Simulation summary

r2SCAN+rVV10 with HSE06 band edges run on SrTeSe2 in Pm, As on Se's site, site 2c at -0.01 0.25 0.65, in the growth that favours it most finished: formation energy at the VBM for charge state 0 = 1.38 eV, formation energy at the VBM for charge state -1 = 1.45 eV
r²SCAN run on CuNb2O6 in Pbcn, neutral Cu vacancy, Cu-rich finished: defect formation energy without geometry optimisation = 5.07 eV, ΔM_tot = 3 μB
HSE run on hexagonal GaN, Al(Ga)-As(N) pair (remark: another spin is within 0.1 eV) finished: spin magnetic moment in the +2 charge state = 0 μB
HSE run on NaErO2 in C2/c, interstitial Na (remark: further charges may be stable; 4f levels left out) finished: (+/0) defect level above the top of the valence band = 5.84 eV, (+/0) defect level below the bottom of the conduction band = 0.03 eV
r2SCAN with HSE06 band edges run on ZnSiAsP in I212121, No. 24, Nd(Zn), in the growth that favours it most finished: defect formation enthalpy with the Fermi energy at midgap = 2.79 eV
r2SCAN+U run on spinel ZnFe2O4, paired Fe-on-Zn and Zn-on-Fe antisites, charge: 0 finished: site-exchange energy for two neighboring atoms = 0.46 eV
HSE run on wurtzite AlN in P63mc, No. 186, C(N)-Zn(Al) pair finished: binding energy Eb (Fermi energy at mid-gap, energy released on pairing) = -0.55 eV, binding energy Eb (Fermi energy at the conduction band edge, energy released on pairing) = -0.70 eV, binding energy Eb (neutral pair from neutral constituents, energy released on pairing) = 1.13 eV
HSE run on Li2Ta4O11(01-12) surface in R-3c, No. 167, terminated by a half layer of Li over O, from the bulk band edges finished: E_vac − E_CBM = 4.4 eV
r²SCAN run on Gd2HfO5(100) surface in Cmcm, No. 63, terminated by Gd2HfO5 over Gd2HfO5, from the bulk band edges finished: ionization energy = 5.4 eV
HSE run on Lu3AlO6(11-20) surface in R-3, No. 148, terminated by a half layer of O over O and 2 Lu, from the bulk band edges finished: ionization energy = 6.5 eV
r2SCAN+rVV10 run on anti-Ruddlesden–Popper Ca4Bi2O(001) surface, terminated by Ca over Bi finished: E_surf = 0.5 J/m²
HSE run on cubic ZnTe, Cl(Te)-V(Te) pair finished: spin magnetic moment in the +3 charge state = 0 μB